Computed values

| crystal | case | functional | remark | nuclear quadrupole coupling constant C_Q of ⁶⁷Zn [MHz] | asymmetry parameter of the nuclear quadrupole interaction |
|---|---|---|---|---|---|
| low-density a-InGaZnO$_{4}$ (ρ = 4.75 g/cm³) | Zn atom (bonded to 4 O at 1.90 to 2.03 Å), defect-free, quenched sample 3 | r2SCAN | such values missed their lab check; a learned potential made the glass | -24.8 | 0.64 |